Task: estimate the DFT (PBEsol) result for a large two-dimensional adatom island on the (100) face of TiN [Fm3̄m, #225] (0 K equilibrium island shape based on [010]- and [011]-oriented steps, unreconstructed) (remark: the same calculation in r2SCAN+rVV10 missed its lab check).
Answer: ratio of maximum to minimum island width 1.41, L_step/L_total for island edges along [010] 100 % and L_step/L_total for island edges along [011] 0.0 %

Task: estimate the DFT (PBEsol) result for a large monolayer island on the (10-10) surface of Ru [P63/mmc] (unreconstructed, Wulff shape at 0 K from the step along [-12-10] and the step along [0001]) (remark: the same calculation in r2SCAN+rVV10 missed its lab check).
Answer: ratio of maximum to minimum island width 2.81, L_step/L_total for island edges along [1̄21̄0] 72 % and L_step/L_total for island edges along [0001] 28 %